Calculated properties

Q: What does rev-vdW-DF2 give for solid Ni(tmeda)(acac)2 (molecular crystal, space group Pc, 2 formula units per primitive cell)?
A: The ⟨Ni–O⟩ is 2.032 Å, the ⟨Ni–N⟩ is 2.181 Å, the shortest C···H contact between neighbouring molecules is 2.68 Å, the shortest intermolecular d(H···H) is 2.12 Å and the shortest intermolecular d(C···C) is 3.48 Å.